Calculated properties

According to HSE06, a neutral Pt vacancy (13-fold site) in SrPt4B (space group P6/mmm) (36-atom cell, from the pure elements) (remark: doubtful: it includes the strain energy of another functional's geometry) has an E_form of 1.92 eV.
According to MACE-MPA-0 (machine-learned potential), neutral Co_Rh (next to 2 Co and 10 Rh) in Rh7Co (space group Fm-3m, cubic) (supercell of 32 atoms, under rhodium-rich conditions) (remark: not the ground state) has an E_form of -0.07 eV.
According to r2SCAN, a neutral Al vacancy in Sr2MoAlO6 (space group Fm-3m) (40-atom cell, from the pure elements) has an E_form of 5.69 eV.
At the BEEF-vdW level, neutral V_Zr (site 3 of 3) in HfZr5N6 (space group P-6m2, hexagonal) (48-atom host supercell, chemical potentials taken from the elemental phases) (remark: doubtful: it includes the strain energy of another functional's geometry) shows an E_form of 3.99 eV.
According to BEEF-vdW, neutral O_i in Mg5Ta3N8 (space group R-3m, rhombohedral) (32-atom host supercell, chemical potentials taken from the elemental phases) (remark: doubtful: it includes the strain energy of another functional's geometry) has an E_form of 1.40 eV.
At the OFR2 level, a neutral Ta vacancy in ScTaAl4 (space group F-43m) (24-atom cell, from the pure elements) shows an E_form of 1.64 eV.
According to PET-MAD-S 1.6 (machine-learned potential), neutral Li_Tc in LiTcF6 (space group Fm-3m, cubic) (32-atom host supercell, chemical potentials taken from the elemental phases) has an E_form of 8.57 eV.
According to LDA, a neutral Sn vacancy (site 1 of 2) in Pb4Sn3Te7 (space group P-1) (28-atom cell, from the pure elements) (remark: doubtful: it includes the strain energy of another functional's geometry) has an E_form of 1.35 eV.
At the PET-OMAD-S (machine-learned potential) level, neutral V_Ge (site 2 of 3) in Si2CGe (space group Pmm2, orthorhombic) (48-atom host supercell, chemical potentials taken from the elemental phases) shows an E_form of -0.83 eV.
At the PBEsol level, neutral Se_Ge (site 7 of 7) in ordered Sn0.125Ge0.875Se0.125Te0.875 (space group P1, triclinic) (32-atom host supercell, chemical potentials taken from the elemental phases) shows an E_form of 0.97 eV.
At the PBEsol level, neutral V_Al (next to 12 Al, 1 La and 1 Rh) in LaRhAl11 (space group P-1, triclinic) (26-atom host supercell, chemical potentials taken from the elemental phases) shows an E_form of 0.94 eV.
At the PET-MAD-S 1.6 (machine-learned potential) level, neutral V_Mg in MgAgF4 (space group P2_1/c, monoclinic) (24-atom host supercell, chemical potentials taken from the elemental phases) shows an E_form of 10.25 eV.
At the PBEsol level, neutral V_O (2-fold site) in PbTi2O5 (space group Pmmn, orthorhombic) (32-atom host supercell, chemical potentials taken from the elemental phases) shows an E_form of 5.43 eV.
According to r2SCAN+SOC, neutral V_Pd (next to 3 Lu and 6 Sn) in LuPdSn (space group P31m, trigonal) (27-atom host supercell, chemical potentials taken from the elemental phases) (remark: doubtful: it includes the strain energy of another functional's geometry) has an E_form of 1.97 eV.
According to LDA, neutral V_In in ordered In0.5Ga0.25Al0.25As (space group P-4m2, tetragonal) (32-atom host supercell, chemical potentials taken from the elemental phases) (remark: doubtful: it includes the strain energy of another functional's geometry) has an E_form of 3.52 eV.
According to optB86b-vdW, a neutral Se vacancy (site 3 of 4) in Pb7SnSe8 (space group P-1) (32-atom cell, from the pure elements) (remark: doubtful: it includes the strain energy of another functional's geometry) has an E_form of 2.30 eV.
At the PBEsol level, neutral V_Ru in Y2RuNi (space group Fm-3m, cubic) (32-atom host supercell, chemical potentials taken from the elemental phases) shows an E_form of 0.68 eV.
At the SOGGA level, neutral Br_i in Cs2SnHgBr6 (space group R-3, rhombohedral) (30-atom host supercell, chemical potentials taken from the elemental phases) (remark: doubtful: it includes the strain energy of another functional's geometry) shows an E_form of -0.05 eV.
At the r2SCAN level, neutral V_In (site 2 of 2) in TlIn4I5 (space group Immm, orthorhombic) (30-atom host supercell, chemical potentials taken from the elemental phases) shows an E_form of 0.71 eV.
According to r2SCAN, neutral V_Sb in ordered GaP0.25As0.5Sb0.25 (space group P-4m2, tetragonal) (32-atom host supercell, chemical potentials taken from the elemental phases) has an E_form of 2.89 eV.
At the r2SCAN+SOC level, neutral Pt_La in La2Pt3NiSi4 (space group P-4m2, tetragonal) (30-atom host supercell, chemical potentials taken from the elemental phases) (remark: doubtful: it includes the strain energy of another functional's geometry) shows an E_form of 3.98 eV.
According to HSE06, neutral V_Sn (4-fold site) in Rh3Sn7 (space group Im-3m, cubic) (supercell of 40 atoms, under rhodium-rich conditions) (remark: doubtful: it includes the strain energy of another functional's geometry) has an E_form of 0.10 eV.
At the rev-vdW-DF2 level, a neutral C vacancy in Ti2Nb3CN4 (space group P-6m2) (40-atom cell, from the pure elements) (remark: doubtful: it includes the strain energy of another functional's geometry) shows an E_form of 0.76 eV.
At the MS-PBEl level, neutral V_Mg (10-fold site) in Mg3La4Co2 (space group P2/m, monoclinic) (36-atom host supercell, chemical potentials taken from the elemental phases) (remark: doubtful: it includes the strain energy of another functional's geometry) shows an E_form of 1.27 eV.
According to PBEsol, a neutral Ru vacancy (next to 2 Nb, 2 Ta and 4 Ti) in Ti3Ta2NbRu6 (space group I4/mmm) (24-atom cell, from the pure elements) has an E_form of 1.68 eV.
At the LDA level, a neutral N vacancy (next to 4 Ga) in InGa2N2As (space group P3m1) (48-atom cell, from the pure elements) (remark: doubtful: it includes the strain energy of another functional's geometry) shows an E_form of 1.37 eV.
According to PBEsol, neutral V_Cd (site 1 of 3) in ordered CdSe0.6Te0.4 (space group I-4m2, tetragonal) (30-atom host supercell, chemical potentials taken from the elemental phases) has an E_form of 2.50 eV.
At the PBEsol level, neutral V_Al in ordered AgGa0.5Al0.5Se2 (space group I-4, tetragonal) (32-atom host supercell, chemical potentials taken from the elemental phases) shows an E_form of 3.93 eV.
At the PBEsol level, neutral V_Li (9-fold site) in Li14P2N6O3 (space group P-3, trigonal) (25-atom host supercell, chemical potentials taken from the elemental phases) shows an E_form of 2.20 eV.
At the SCAN+rVV10 level, a neutral Ru-on-Ir antisite in Mo5RuIrAl (space group Pmm2) (32-atom cell, from the pure elements) (remark: doubtful: it includes the strain energy of another functional's geometry) shows an E_form of 0.89 eV.
At the PBEsol level, neutral V_Sb (site 2 of 3) in In7As2Sb5 (space group C2/m, monoclinic) (42-atom host supercell, chemical potentials taken from the elemental phases) shows an E_form of 0.42 eV.
At the r2SCAN level, a neutral Ti vacancy (site 1 of 3) in NbTi3O8 (space group Cm) (36-atom cell, from the pure elements) shows an E_form of 7.06 eV.